Computed values

Within PBEsol+D3, a (11-20)-oriented trigonal ordered HgS0.5Se0.5 surface in P3m1 (4.3 Å film) is found to have a γ_surf of 0.37 J/m^2. Within MACE-MPA-0+D3(BJ) (machine-learned potential), a (110)-oriented rock salt SrTe surface (11.9 Å film) is found to have a γ_surf of 0.80 J/m^2. Within MACE-MPA-0 (machine-learned potential), a (100)-oriented orthorhombic ordered Hf0.5Zr0.5O2 surface in Cmmm (13.7 Å film) is found to have a γ_surf of 0.80 J/m^2. a (001)-oriented monoclinic ordered RuGe0.5Si0.5 surface in P21 (4.8 Å film) was studied in PET-OMAD-S (machine-learned potential), where its γ_surf equals 2.28 J/m^2. a (100)-oriented monoclinic PtNi6 surface in C2/m (14.9 Å film) was studied in LDA, where its γ_surf equals 2.98 J/m^2. Within r²SCAN, a (10-10)-oriented trigonal RuIr surface in P-3m1 (9.4 Å film) (remark: doubtful: it includes the strain energy of another functional's geometry) is found to have a γ_surf of 3.02 J/m^2. Within revPBE, a (11-20)-oriented trigonal Cd3S2Se surface in P3m1 (6.4 Å film) (remark: doubtful: it includes the strain energy of another functional's geometry) is found to have a γ_surf of 0.27 J/m^2. Within PBE+D4, a (11-20)-oriented rhombohedral Al2CS surface in R-3m (4.8 Å film) (remark: doubtful: it includes the strain energy of another functional's geometry) is found to have a γ_surf of 2.05 J/m^2. The (110) surface of AlN in Fm-3m (7.2 Å film) was studied in PBE+D3(BJ), where its γ_surf equals 3.90 J/m^2. Within PET-OMat-S (machine-learned potential), the (100) surface of PdNiGe2 in Pmn21 (14.3 Å film) is found to have a γ_surf of 1.10 J/m^2. Within r²SCAN, a (001)-oriented orthorhombic Mg2LaNi surface in Cmcm (12.4 Å film) (remark: doubtful: it includes the strain energy of another functional's geometry) is found to have a γ_surf of 0.98 J/m^2. The (010) surface of Ti2CrN3 in Immm (8.4 Å film) was studied in PBEsol (remark: doubtful: it includes the strain energy of another functional's geometry), where its γ_surf equals 1.38 J/m^2. Within PBEsol, a (110)-oriented Cu surface (7.5 Å film) is found to have a γ_surf of 1.94 J/m^2. When Cu (Fm-3m) is measured, the mean surface energy is 1.73 J/m² (at high temperature, in vacuum or inert gas, zero creep). Within LDA, a (10-10)-oriented anti-NiAs-type NbN surface (10.3 Å film) (remark: doubtful: it includes the strain energy of another functional's geometry) is found to have a γ_surf of 2.93 J/m^2. Within AM05, the (001) surface of rock-salt MgS in Fm-3m (15.5 Å film) is found to have a γ_surf of 0.50 J/m^2. a (0001)-oriented hexagonal ordered Mg0.75Cd0.25 surface in P63/mmc (10.2 Å film) was studied in PW91 (remark: doubtful: it includes the strain energy of another functional's geometry), where its γ_surf equals 0.54 J/m^2. The (001) surface of rock-salt YN in Fm-3m (4.9 Å film) was studied in PBEsol (remark: doubtful: it includes the strain energy of another functional's geometry), where its γ_surf equals 1.10 J/m^2. The (100) surface of Ca2Sb in I4/mmm (7.1 Å film) was studied in PBE (remark: doubtful: it includes the strain energy of another functional's geometry), where its γ_surf equals 0.74 J/m^2. a (010)-oriented orthorhombic TiO2 surface in Pnma (7.5 Å film) was studied in r²SCAN (remark: doubtful: it includes the strain energy of another functional's geometry), where its γ_surf equals 0.50 J/m^2. When TiO2 (rutile, P42/mnm) is measured, the mean surface energy is 2.2 J/m² (anhydrous surface). a (001)-oriented rutile MoO2 surface (7.9 Å film) was studied in PBEsol, where its γ_surf equals 1.27 J/m^2. Within MACE-MPA-0 (machine-learned potential), a (11-20)-oriented rhombohedral CoPt2NiSi2 surface in R3m (7.7 Å film) is found to have a γ_surf of 1.66 J/m^2. Within r²SCAN+D3(BJ)-ATM, a (010)-oriented monoclinic ordered Sc0.5Al0.25In0.25N surface in Cm (6.3 Å film) (remark: doubtful: it includes the strain energy of another functional's geometry) is found to have a γ_surf of 2.47 J/m^2. a (001)-oriented orthorhombic MgNb2O5 surface in Cmcm (14.7 Å film) was studied in MACE-MPA-0 (machine-learned potential), where its γ_surf equals 0.64 J/m^2. a (001)-oriented tetragonal NaLuO2 surface in I41/amd (7.5 Å film) was studied in MACE-MPA-0 (machine-learned potential), where its γ_surf equals 0.92 J/m^2. Within PBE, a (100)-oriented orthorhombic ScVSi2 surface in Pmn21 (3.6 Å film) is found to have a γ_surf of 1.68 J/m^2. Within SevenNet-l3i5 (machine-learned potential), the (101) surface of AgO in P42/mmc (11.1 Å film) is found to have a γ_surf of 0.36 J/m^2. a (010)-oriented orthorhombic ordered In0.2Al0.8As0.8Sb0.2 surface in Imm2 (4.1 Å film) was studied in LDA, where its γ_surf equals 0.67 J/m^2. Within PET-MAD-S 1.6 (machine-learned potential), a (11-20)-oriented rhombohedral HfSiC2 surface in R3m (9.9 Å film) is found to have a γ_surf of 1.52 J/m^2. Within PBEsol, a (110)-oriented orthorhombic LaBi2 surface in Cmce (4.6 Å film) is found to have a γ_surf of 0.52 J/m^2. a (100)-oriented orthorhombic Ca3GaAl2Sb surface in Imm2 (6.5 Å film) was studied in PBE, where its γ_surf equals 0.70 J/m^2. a (11-20)-oriented hexagonal MnSb surface in P63/mmc (8.0 Å film) was studied in PET-OMat-S (machine-learned potential), where its γ_surf equals 0.89 J/m^2. The (100) surface of HfSi4C5 in I-4 (14.1 Å film) was studied in MS2 (remark: doubtful: it includes the strain energy of another functional's geometry), where its γ_surf equals 3.69 J/m^2.